First-principles data

* hydroxylated α-quartz SiO2(10-10) with 7.6 vicinal Si–OH per nm², band of the O-H stretch of weakly hydrogen-bonded OH bonded to Si (one mode per cell) at the reacting site before the step O-H* + SiMe3(NMe2) → O-SiMe3* + HNMe2, 1.3 nm² per periodic cell: rev-vdW-DF2 (remark: not checked against measurements) surface-normal component of the infrared intensity per cell 7.8 km/mol
* amorphous Si3N4 with 4.3 NH2 and 4.3 NH per nm², band of the antisymmetric N-H stretch of weakly hydrogen-bonded NH2 bonded to Si (one mode per cell) at the reacting site after the step N-H* + Hf(NMe2)4 → N-Hf(NMe2)3* + HNMe2, 1.2 nm² cell: r²SCAN+rVV10 (remark: not checked against measurements; one small patch, and a learned potential made the glass; the product may have lower forms) surface-normal component of the infrared intensity per cell 1.9 km/mol
* amorphous InGaZnO4 slab bearing 6.9 OH per square nanometer of surface, band of the umbrella of CH3 bonded to C (2 modes per cell) at the reacting site before the step O-AlMe(OiPr)* + H2O → O-Al(OH)(OiPr)* + CH4 (earlier: AlMe2(OiPr) monomer binds at O-H and loses Me as CH4), 1.2 nm² per periodic cell: GGA-PBEsol (remark: not checked against measurements; one small patch, and a learned potential made the glass) surface-normal component of the infrared intensity per cell 6.0 km/mol
* hydrogen-terminated silicon (100)-(2×1) with one hydrogen atom at each end of every dimer, band of the C-H stretch of CH bonded to two C and Ru (4 modes per cell) at the reacting site after the step Si-H* + Ru(EtCp)(dmpd) → Si-Ru(EtCp)* + Hdmpd (dmpd = 2,4-dimethylpentadienyl), 1.2 nm² per periodic cell: GGA-PBEsol (remark: not checked against measurements; the product may have lower forms; rough, from few k-points) IR intensity per cell summed over both in-plane directions 4.9 km/mol